First-principles data

Calculations on a C atom (bonded to 3 H and N; one of 3 alike) of intact adsorbed AlH3(NMe3) on α-Al2O3 (0001) (hydroxylated, bridging OH: 15.3 nm⁻²) (coverage 0.73 per nm²) with HSE06 ΔSCF on r2SCAN+rVV10 geometries (remark: not checked against measurements) yield a core-level C 1s binding-energy shift (relative to C bonded to 3 H and N in gaseous AlH3(NMe3)) of -1.26 eV. With PBEsol ΔSCF on r2SCAN+rVV10 geometries, we obtain for a C atom (in C6H19N3OTa; bonded to 3 H and N; one of 6 alike) of the adsorbed product of the step O-Ta(NMe2)4* + H2O → O-Ta(NMe2)3(OH)* + HNMe2 (earlier: Ta(NMe2)5 binds at O-H and loses NMe2 as HNMe2) on monoclinic HfO2(-111) hydroxylated to 2.3 bridged and 2.3 terminal OH groups/nm² (coverage 0.76 per nm²) (remark: not checked against measurements; the product may have lower forms) a C 1s core-level shift referenced to C with 3 H neighbours and one N neighbour in Ta(NMe2)5 vapour of -0.21 eV. With PBEsol ΔSCF on r2SCAN+rVV10 geometries, we obtain for a C atom (bonded to 2 H and 2 C; one of 2 alike) of intact adsorbed butanal on dehydrated amorphous SiO2 with strained, exposed Si sites and 1.4 free OH/nm² (coverage 0.69 per nm²) (remark: not checked against measurements; one small patch, and a learned potential made the glass; the surface is metastable, as it has a lower form; at best metastable, as a reacted form is lower) a core-level C 1s binding-energy shift (relative to C bonded to 2 H and 2 C in gaseous butanal, a mean over 2 such atoms) of 0.80 eV. Calculations on a C atom (bonded to O and 2 C; one of 2 alike) of intact adsorbed 2,2,6,6-tetramethyl-3,5-heptanedione (enol) on clean (111) surface of copper (coverage 0.67 per nm²) with r2SCAN ΔSCF on r2SCAN+rVV10 geometries (remark: not checked against measurements) yield a core-level C 1s binding-energy shift (relative to C bonded to O and 2 C in gaseous Hthd, a mean over 2 such atoms, after adding the adsorbate-free surface's work function) of -1.56 eV, an initial-state part of the C 1s shift (relative to C bonded to O and 2 C in gaseous Hthd, a mean over 2 such atoms, after adding the adsorbate-free surface's work function) of 1.29 eV and a final-state (screening) part of the C 1s shift (relative to C bonded to O and 2 C in gaseous Hthd, a mean over 2 such atoms, after adding the adsorbate-free surface's work function) of -2.85 eV. Calculations on a C atom (in C4H10AlO; bonded to 3 H and C; one of 2 alike) of the adsorbed product of the step O-H* + AlMe2(OiPr) → O-AlMe(OiPr)* + CH4 on hydroxylated wurtzite ZnO(10-10) with 3.0 terminal OH, 3.0 bridging OH and 3.0 H2O per nm² (coverage 0.75 per nm²) with HSE06 ΔSCF on r2SCAN+rVV10 geometries (remark: not checked against measurements; the product may have lower forms) yield a C 1s ΔBE relative to C bound to 3 H and C in gas-phase DMAI of -0.89 eV. Calculations on a C atom (bonded to 3 H and C; one of 2 alike) of intact adsorbed AlMe2(OiPr) on pristine MgO(100) (coverage 0.71 per nm²) with PBEsol ΔSCF on r2SCAN+rVV10 geometries (remark: not checked against measurements) yield a C 1s ΔBE relative to C bound to 3 H and C in gas-phase DMAI of -1.02 eV. Calculations on a C atom (in C6H18N3Ti; bonded to 3 H and N; one of 6 alike) of the adsorbed product of the step Ti(NMe2)4 → Ti(NMe2)3* + NMe2* on bare Pt(111) (coverage 0.94 per nm²) with RPBE ΔSCF on r2SCAN+rVV10 geometries (remark: not checked against measurements; the program warned about the relaxation's electronic state; the product may have lower forms) yield a core-level C 1s binding-energy shift (relative to C bonded to 3 H and N in gaseous Ti(NMe2)4, a mean over 8 such atoms, after adding the adsorbate-free surface's work function) of 0.00 eV. With HSE06 ΔSCF on r2SCAN+rVV10 geometries, we obtain for a C atom (bonded to 2 H, O and C) of intact adsorbed BuOH on hydroxylated m-ZrO2(-111) at a bridging OH coverage of 4.5 nm⁻² (coverage 0.75 per nm²) (remark: not checked against measurements; a bond of the surface opens) a core-level C 1s binding-energy shift (relative to C bonded to 2 H, O and C in gaseous BuOH) of -0.97 eV. With PBEsol ΔSCF on HSE06 geometries, we obtain for a C atom (bonded to 4 Si at 1.86 to 1.91 Å; 3.1 Å from the defect's centre; 3.8 Å into the 4H-SiC from the interface at the Si face (0001) of 4H-SiC) at a C vacancy (charge +2; 6.4 Å into the 4H-SiC from the interface at the Si face (0001) of 4H-SiC) in a stack of SiO2 on 4H-SiC(0001) and (000-1) (remark: atoms' shifts narrowly missed their lab check; one small model of the interface) a C 1s XPS chemical shift from the mean binding energy in the defect-free 4H-SiC interior of 0.85 eV, a carbon 1s chemical shift excluding final-state screening, referred to the average photoemission line inside the defect-free SiC (4H polytype) of 1.00 eV and a C 1s final-state shift with respect to the mean line in the interior of pristine 4H-SiC of -0.15 eV. With r2SCAN ΔSCF on r2SCAN+rVV10 geometries, we obtain for a C atom (bonded to 3 H and Al; C-Al 1.97 Å) of intact adsorbed AlMe2Cl on AlN(10-10) with coadsorbed NH2 and H, one on each first-layer Al and N atom, respectively (coverage 1.08 per nm²) (remark: not checked against measurements) a ΔE_B(C 1s) relative to gaseous Me2AlCl (reference C bound to 3 H and Al) of -2.31 eV, an initial-state component of the C 1s core-level binding energy shift, referenced to C bonded to 3 H and Al in isolated gas-phase AlMe2Cl of -1.10 eV and a ΔE_FS(C 1s) vs. C(3 H, Al) in AlMe2Cl(g) of -1.21 eV. With HSE06 ΔSCF on r2SCAN+rVV10 geometries, we obtain for a C atom (bonded to 3 H and C; one of 2 alike) of intact adsorbed AlMe2(OiPr) on Si(100)-(2×1), with one F on each dimer atom (coverage 0.85 per nm²) (remark: not checked against measurements; at best metastable, as a reacted form is lower) a C 1s ΔBE relative to C bound to 3 H and C in gas-phase DMAI of 0.58 eV. With PBEsol ΔSCF on r2SCAN+rVV10 geometries, we obtain for a C atom (in C7H10Pt; bonded to H and 2 C, and to 2 Co of the surface) of reacted Pt(MeCp)Me3 (split into C7H10Pt (on Co) and 2 × CH3 (on Co)) on clean (0001) surface of cobalt (coverage 1.19 per nm²) (remark: not checked against measurements; other products may be lower) a core-level C 1s binding-energy shift (relative to C bonded to H, 2 C and Pt in gaseous Pt(MeCp)Me3, a mean over 2 such atoms, after adding the adsorbate-free surface's work function) of -0.85 eV.